formula, space group, system, theory, result
LiAlSiO4, I-4, temperature: 300, "PET-MAD, anharmonic (SCPH), on a structure that the potential relaxed and DFT didn't", "lowest static phonon frequency in the supercell at 300 K (SCPH, machine-learned potential) 83 cm^-1; static frequency of the softest cell-doubling mode at 300 K (SCPH, machine-learned potential) 83 cm^-1; lowest static optical phonon frequency at Γ, if that mode is polar (SCPH, ML potential, 300 K) 227 cm^-1; degree of anharmonicity σ at 300 K from SCPH with a machine-learning potential 0.20; F_vib(300 K, SCPH, MLIP) 75.4 meV atom⁻¹; temperature above which the structure is dynamically stable by SCPH with a machine-learning interatomic potential 0.0 K"
Sr2ScAsO6, Fm-3m, temperature: 300, "PET-OMAD, anharmonic (SCPH), on a structure that the potential relaxed and DFT didn't", "lowest static phonon frequency in the supercell at 300 K (SCPH, machine-learned potential) -21 cm^-1; static frequency of the softest cell-doubling mode at 300 K (SCPH, machine-learned potential) 65 cm^-1; anharmonicity score σ^A with quantum zero-point fluctuations at 300 K from SCPH using an MLIP 0.22; temperature above which the structure is dynamically stable by SCPH with a machine-learning interatomic potential 370 K; anharmonicity measure σ^A at 300 K without zero-point motion (SCPH, machine-learned potential) 0.21"
NaCuSe, P4/nmm, temperature: 300, "PET-MAD, anharmonic (SCPH), on a structure that the potential relaxed and DFT didn't", "lowest static phonon frequency in the supercell at 300 K (SCPH, machine-learned potential) 31 cm^-1; static frequency of the softest cell-doubling mode at 300 K (SCPH, machine-learned potential) 31 cm^-1; degree of anharmonicity σ at 300 K from SCPH with a machine-learning potential 0.42; F_vib(300 K, SCPH, MLIP) -44.0 meV atom⁻¹; temperature above which the structure is dynamically stable by SCPH with a machine-learning interatomic potential 0.0 K"
LaAcO2Te, Cmcm, temperature: 300, "PET-MAD, anharmonic (SCPH), on a structure that the potential relaxed and DFT didn't", "lowest static phonon frequency in the supercell at 300 K (SCPH, machine-learned potential) 21 cm^-1; static frequency of the softest cell-doubling mode at 300 K (SCPH, machine-learned potential) 32 cm^-1; lowest static optical phonon frequency at Γ, if that mode is polar (SCPH, ML potential, 300 K) 74 cm^-1; degree of anharmonicity σ at 300 K from SCPH with a machine-learning potential 0.21; F_vib(300 K, SCPH, MLIP) -17.0 meV atom⁻¹; temperature above which the structure is dynamically stable by SCPH with a machine-learning interatomic potential 0.0 K"
MgNi6ZnN2, Fm-3m, temperature: 300, "PET-OMAD, anharmonic (SCPH), on a structure that the potential relaxed and DFT didn't", "lowest static phonon frequency in the supercell at 300 K (SCPH, machine-learned potential) 56 cm^-1; static frequency of the softest cell-doubling mode at 300 K (SCPH, machine-learned potential) 86 cm^-1; degree of anharmonicity σ at 300 K from SCPH with a machine-learning potential 0.27; F_vib(300 K, SCPH, MLIP) 8.1 meV atom⁻¹; temperature above which the structure is dynamically stable by SCPH with a machine-learning interatomic potential 0.0 K"
ZnWN2 (zinc tungsten nitride), P63mc, temperature: 300, "PET-MAD, anharmonic (SCPH), on a structure that the potential relaxed and DFT didn't", "lowest static phonon frequency in the supercell at 300 K (SCPH, machine-learned potential) 30 cm^-1; static frequency of the softest cell-doubling mode at 300 K (SCPH, machine-learned potential) 30 cm^-1; degree of anharmonicity σ at 300 K from SCPH with a machine-learning potential 0.17; F_vib(300 K, SCPH, MLIP) 47.0 meV atom⁻¹; temperature above which the structure is dynamically stable by SCPH with a machine-learning interatomic potential 0.0 K"
Rb2NaBiCl6 (rubidium sodium bismuth chloride), R-3, temperature: 300, "PET-OMAD, anharmonic (SCPH) (on a structure that the potential relaxed and DFT didn't)", "lowest static phonon frequency in the supercell at 300 K (SCPH, machine-learned potential) -10 cm^-1; static frequency of the softest cell-doubling mode at 300 K (SCPH, machine-learned potential) -6 cm^-1; degree of anharmonicity σ at 300 K from SCPH with a machine-learning potential 0.45"
Na2SbAsSe4, P1, temperature: 300, "PET-MAD, anharmonic (SCPH), on a structure that the potential relaxed and DFT didn't", "lowest static phonon frequency in the supercell at 300 K (SCPH, machine-learned potential) 13 cm^-1; static frequency of the softest cell-doubling mode at 300 K (SCPH, machine-learned potential) 16 cm^-1; lowest static optical phonon frequency at Γ, if that mode is polar (SCPH, ML potential, 300 K) 44 cm^-1; anharmonicity score σ^A with quantum zero-point fluctuations at 300 K from SCPH using an MLIP 0.25; F_vib(300 K, SCPH, MLIP) -47.9 meV atom⁻¹; temperature above which the structure is dynamically stable by SCPH with a machine-learning interatomic potential 0.0 K"
lead chloroiodide, Pnma, temperature: 300, "PET-OMAD, anharmonic (SCPH) (on a structure that the potential relaxed and DFT didn't)", "lowest static phonon frequency in the supercell at 300 K (SCPH, machine-learned potential) 17 cm^-1; static frequency of the softest cell-doubling mode at 300 K (SCPH, machine-learned potential) 17 cm^-1; degree of anharmonicity σ at 300 K from SCPH with a machine-learning potential 0.44; F_vib(300 K, SCPH, MLIP) -80.5 meV atom⁻¹; temperature above which the structure is dynamically stable by SCPH with a machine-learning interatomic potential 0.0 K"
defect chalcopyrite mercury indium selenide, -, temperature: 300, "PET-OMAD, anharmonic (SCPH), on a structure that the potential relaxed and DFT didn't", "lowest static phonon frequency in the supercell at 300 K (SCPH, machine-learned potential) 20 cm^-1; static frequency of the softest cell-doubling mode at 300 K (SCPH, machine-learned potential) 27 cm^-1; lowest static optical phonon frequency at Γ, if that mode is polar (SCPH, ML potential, 300 K) 42 cm^-1; degree of anharmonicity σ at 300 K from SCPH with a machine-learning potential 0.26; F_vib(300 K, SCPH, MLIP) -55.1 meV atom⁻¹; temperature above which the structure is dynamically stable by SCPH with a machine-learning interatomic potential 0.0 K"
Cs2RbKO4, P-6m2, temperature: 300, "PET-OMAD, anharmonic (SCPH) (on a structure that the potential relaxed and DFT didn't)", "lowest static phonon frequency in the supercell at 300 K (SCPH, machine-learned potential) 11 cm^-1; static frequency of the softest cell-doubling mode at 300 K (SCPH, machine-learned potential) 11 cm^-1; degree of anharmonicity σ at 300 K from SCPH with a machine-learning potential 0.37; F_vib(300 K, SCPH, MLIP) -32.3 meV atom⁻¹; temperature above which the structure is dynamically stable by SCPH with a machine-learning interatomic potential 120 K"
Na5LuW4O16 (sodium lutetium tungsten oxide), C2/m, temperature: 300, "PET-MAD, anharmonic (SCPH), on a structure that the potential relaxed and DFT didn't", "lowest static phonon frequency in the supercell at 300 K (SCPH, machine-learned potential) 26 cm^-1; static frequency of the softest cell-doubling mode at 300 K (SCPH, machine-learned potential) 26 cm^-1; anharmonicity score σ^A with quantum zero-point fluctuations at 300 K from SCPH using an MLIP 0.22; F_vib(300 K, SCPH, MLIP) 28.0 meV atom⁻¹; temperature above which the structure is dynamically stable by SCPH with a machine-learning interatomic potential 0.0 K; anharmonicity measure σ^A at 300 K without zero-point motion (SCPH, machine-learned potential) 0.23"
CaRh6Si3B, P-6m2, temperature: 300, "PET-OMAD, anharmonic (SCPH), on a structure that the potential relaxed and DFT didn't", "lowest static phonon frequency in the supercell at 300 K (SCPH, machine-learned potential) 48 cm^-1; static frequency of the softest cell-doubling mode at 300 K (SCPH, machine-learned potential) 48 cm^-1; degree of anharmonicity σ at 300 K from SCPH with a machine-learning potential 0.21; F_vib(300 K, SCPH, MLIP) 3.2 meV atom⁻¹; temperature above which the structure is dynamically stable by SCPH with a machine-learning interatomic potential 0.0 K"
AgPrBr4 (silver praseodymium bromide), P-6, temperature: 300, "PET-OMat, anharmonic (SCPH), on a structure that the potential relaxed and DFT didn't", "lowest static phonon frequency in the supercell at 300 K (SCPH, machine-learned potential) 4 cm^-1; static frequency of the softest cell-doubling mode at 300 K (SCPH, machine-learned potential) 4 cm^-1; lowest static optical phonon frequency at Γ, if that mode is polar (SCPH, ML potential, 300 K) 10 cm^-1; anharmonicity score σ^A with quantum zero-point fluctuations at 300 K from SCPH using an MLIP 0.42; F_vib(300 K, SCPH, MLIP) -74.6 meV atom⁻¹; anharmonicity measure σ^A at 300 K without zero-point motion (SCPH, machine-learned potential) 0.43"
KCdF3, R-3c, temperature: 300, "PET-OMAD, anharmonic (SCPH) (on a structure that the potential relaxed and DFT didn't)", "lowest static phonon frequency in the supercell at 300 K (SCPH, machine-learned potential) 29 cm^-1; static frequency of the softest cell-doubling mode at 300 K (SCPH, machine-learned potential) 37 cm^-1; degree of anharmonicity σ at 300 K from SCPH with a machine-learning potential 0.39; F_vib(300 K, SCPH, MLIP) -26.4 meV atom⁻¹; temperature above which the structure is dynamically stable by SCPH with a machine-learning interatomic potential 70 K"
KNa2AuTe, I4mm, temperature: 300, "PET-OMAD, anharmonic (SCPH) (on a structure that the potential relaxed and DFT didn't)", "lowest static phonon frequency in the supercell at 300 K (SCPH, machine-learned potential) 11 cm^-1; static frequency of the softest cell-doubling mode at 300 K (SCPH, machine-learned potential) 17 cm^-1; lowest static optical phonon frequency at Γ, if that mode is polar (SCPH, ML potential, 300 K) 49 cm^-1; degree of anharmonicity σ at 300 K from SCPH with a machine-learning potential 0.39; F_vib(300 K, SCPH, MLIP) -67.4 meV atom⁻¹; temperature above which the structure is dynamically stable by SCPH with a machine-learning interatomic potential 0.0 K"
cubic caesium germanium iodide, Pm-3m, temperature: 300, "PET-MAD, anharmonic (SCPH) (on a structure that the potential relaxed and DFT didn't)", "lowest static phonon frequency in the supercell at 300 K (SCPH, machine-learned potential) -23 cm^-1; static frequency of the softest cell-doubling mode at 300 K (SCPH, machine-learned potential) -7 cm^-1; lowest static optical phonon frequency at Γ, if that mode is polar (SCPH, ML potential, 300 K) -23 cm^-1; degree of anharmonicity σ at 300 K from SCPH with a machine-learning potential 0.86"
Cs3TeS3Cl, P63mc, temperature: 300, "PET-MAD, anharmonic (SCPH), on a structure that the potential relaxed and DFT didn't", "lowest static phonon frequency in the supercell at 300 K (SCPH, machine-learned potential) 10 cm^-1; static frequency of the softest cell-doubling mode at 300 K (SCPH, machine-learned potential) 10 cm^-1; anharmonicity score σ^A with quantum zero-point fluctuations at 300 K from SCPH using an MLIP 0.32; F_vib(300 K, SCPH, MLIP) -65.9 meV atom⁻¹; temperature above which the structure is dynamically stable by SCPH with a machine-learning interatomic potential 0.0 K; anharmonicity measure σ^A at 300 K without zero-point motion (SCPH, machine-learned potential) 0.32"
lead bromide chloride, Pmn21, temperature: 300, "PET-OMAD, anharmonic (SCPH) (on a structure that the potential relaxed and DFT didn't)", "lowest static phonon frequency in the supercell at 300 K (SCPH, machine-learned potential) 18 cm^-1; static frequency of the softest cell-doubling mode at 300 K (SCPH, machine-learned potential) 24 cm^-1; lowest static optical phonon frequency at Γ, if that mode is polar (SCPH, ML potential, 300 K) 32 cm^-1; degree of anharmonicity σ at 300 K from SCPH with a machine-learning potential 0.39; F_vib(300 K, SCPH, MLIP) -75.1 meV atom⁻¹; temperature above which the structure is dynamically stable by SCPH with a machine-learning interatomic potential 0.0 K"
CsAgI2 (cesium silver iodide), I-4m2, temperature: 300, "PET-OMAD, anharmonic (SCPH) (on a structure that the potential relaxed and DFT didn't)", "lowest static phonon frequency in the supercell at 300 K (SCPH, machine-learned potential) 15 cm^-1; static frequency of the softest cell-doubling mode at 300 K (SCPH, machine-learned potential) 21 cm^-1; lowest static optical phonon frequency at Γ, if that mode is polar (SCPH, ML potential, 300 K) 35 cm^-1; degree of anharmonicity σ at 300 K from SCPH with a machine-learning potential 0.44; F_vib(300 K, SCPH, MLIP) -103.7 meV atom⁻¹; temperature above which the structure is dynamically stable by SCPH with a machine-learning interatomic potential 0.0 K"
lithium metastannate, C2/m, temperature: 300, "PET-MAD, anharmonic (SCPH), on a structure that the potential relaxed and DFT didn't", "lowest static phonon frequency in the supercell at 300 K (SCPH, machine-learned potential) 60 cm^-1; static frequency of the softest cell-doubling mode at 300 K (SCPH, machine-learned potential) 60 cm^-1; degree of anharmonicity σ at 300 K from SCPH with a machine-learning potential 0.23; F_vib(300 K, SCPH, MLIP) 42.0 meV atom⁻¹; temperature above which the structure is dynamically stable by SCPH with a machine-learning interatomic potential 0.0 K"
trisodium arsenide, P63/mmc, temperature: 300, "PET-OMAD, anharmonic (SCPH) (on a structure that the potential relaxed and DFT didn't)", "lowest static phonon frequency in the supercell at 300 K (SCPH, machine-learned potential) -24 cm^-1; static frequency of the softest cell-doubling mode at 300 K (SCPH, machine-learned potential) 36 cm^-1; degree of anharmonicity σ at 300 K from SCPH with a machine-learning potential 0.34"
CaCuCl3 (calcium copper chloride), C2/m, temperature: 300, "PET-OMAD, anharmonic (SCPH) (on a structure that the potential relaxed and DFT didn't)", "lowest static phonon frequency in the supercell at 300 K (SCPH, machine-learned potential) 10 cm^-1; static frequency of the softest cell-doubling mode at 300 K (SCPH, machine-learned potential) 14 cm^-1; degree of anharmonicity σ at 300 K from SCPH with a machine-learning potential 0.42; F_vib(300 K, SCPH, MLIP) -36.4 meV atom⁻¹; temperature above which the structure is dynamically stable by SCPH with a machine-learning interatomic potential 0.0 K"
cubic antiperovskite Ca3SnO, -, temperature: 300, "PET-MAD, anharmonic (SCPH), on a structure that the potential relaxed and DFT didn't", "lowest static phonon frequency in the supercell at 300 K (SCPH, machine-learned potential) 57 cm^-1; static frequency of the softest cell-doubling mode at 300 K (SCPH, machine-learned potential) 68 cm^-1; lowest static optical phonon frequency at Γ, if that mode is polar (SCPH, ML potential, 300 K) 123 cm^-1; anharmonicity score σ^A with quantum zero-point fluctuations at 300 K from SCPH using an MLIP 0.20; F_vib(300 K, SCPH, MLIP) -11.8 meV atom⁻¹; temperature above which the structure is dynamically stable by SCPH with a machine-learning interatomic potential 0.0 K"